Calculated properties

With optB88-vdW//rev-vdW-DF2, we obtain for the reaction Ru(acac)2(CO)2* → Ru(acac)(CO)2* + acac* on Ru(0001) precovered with 5.0 O per nm² (1.59 nm² cell, acac: acetylacetonate) (remark: the same calculation in rev-vdW-DF2 missed its lab check on clean surfaces' barriers; a lower path may have been missed; DFT didn't follow the whole path) an activation energy from the adsorbed reactant of 0.63 eV. Calculations on an intermediate formed when IrCl₃ undergoes gas-phase ligand exchange with SiH₂Cl₂ to yield IrHCl₂ and SiHCl₃ (triplet, whose only reacting bonds are the old Ir-Cl and the new Ir-H) with ωB97X-D3(BJ) yield a scissile Ir–Cl bond distance of 2.22 Å, a Mayer bond index of the Ir-Cl bond that the reaction cleaves of 1.01, a scissile Si–H bond distance of 1.97 Å, a Mayer bond index of the Si-H bond that the reaction cleaves of 0.27, a separation of the iridium and hydrogen atoms between which the reaction forms a bond of 1.61 Å and a MBO of the Ir–H bond that forms in the reaction of 0.64. With HSE06 on r2SCAN geometries, we obtain for an In atom (bonded to 5 O; 2.63 Å from the defect) at interstitial H (charge -1; as a hydroxyl; nearest metals Zn at 2.3 Å, In at 2.6 Å, In at 2.6 Å, Zn at 2.9 Å and In at 3.0 Å) in amorphous In-Ga-Zn-O (In:Ga:Zn = 4:1:1) (remark: such values missed their lab check, which had only other elements; a learned potential made the glass; it may ionize in a larger cell; metals trap two of the electrons, and in HSE06 such forms are almost never as stable as charge +1) a ¹¹⁵In C_Q of 360 MHz. With r²SCAN, we obtain for a complex of beryllium at the aluminum position and a missing nitrogen atom in 2H-AlN (charge 0, Cs symmetry, atom: the defect's Be, with 3 N as neighbours) an Einstein wavenumber ν̃_E in the stiffest direction with the remaining atoms held fixed of 658 cm-1, a ν̃_E (intermediate-stiffness axis, all other atoms fixed) of 646 cm-1 and a lowest vibrational wavenumber from the single-atom partial Hessian (all other atoms frozen) of 490 cm-1. With DD-PBE0 on HSE06 geometries, we obtain for Ru on Sn's site in rutile SnO2 (space group P42/mnm) (charge 0, spin 1, about D2h symmetry, nucleus: O with 1 Ru at 1.99 Å and 2 Sn at 2.10 Å, 1.99 Å from the atom with the most spin, mean of 2 alike) an a_iso(¹⁷O) of -0.79 MHz, a ¹⁷O dipolar hyperfine coupling T (A∥ = a_iso + 2T) of -4.86 MHz, an electric quadrupole interaction constant eQV_zz/h of O-17 of 6.45 MHz and a Voronoi atomic spin population ρ of 0.088 electrons. With r²SCAN, we obtain for the Σ5 (210)[001] symmetric tilt grain boundary in fcc Ir (pulled along its normal at 0 K with the lateral lattice held, 30-site bicrystal 3.9 Å across at its narrowest with boundaries 13 Å apart, 450 eV cutoff, strain counted from the clean bicrystal's length, tension positive) (remark: not fully relaxed; a rearranged structure's, as it has already given way in part) a normal stress σ at a strain of 18.75% of 19.0 GPa, a normal stress σ at a strain of 19.5% of 18.6 GPa and a normal stress σ at a strain of 21% of 15.4 GPa. Calculations on a complex of a missing silicon atom and hydrogen at an interstitial site in α-quartz SiO₂ (spin magnetic moments of 1 and 0 μB in charge states -2 and -3, respectively, metastable in charge state -3) with HISS (remark: one charge is never the lowest (negative U); an unsure charge correction; such values missed their lab check) yield a vertical absorption energy for exciting an electron from the defect at charge -3 to the conduction band of 4.43 eV and an E_em^vert (h⁺ capture, initial q = -3) of 4.54 eV. Calculations on a complex of barium at the hafnium position and copper at an interstitial site in monoclinic HfO₂ (charge 0, spin 1/2, about C1 symmetry, nucleus: Hf with 7 O at 2.05 to 2.30 Å, 3.8 Å from the atom with the most spin) with r2SCAN on HSE06 geometries (remark: hardly checked against measurements for such a metal; the isotropic part lacks core polarization) yield an isotropic hyperfine coupling constant of ¹⁷⁷Hf of 4.97 MHz and a dipolar ¹⁷⁷Hf hyperfine coupling constant T (A∥ = a_iso + 2T) of 1.11 MHz.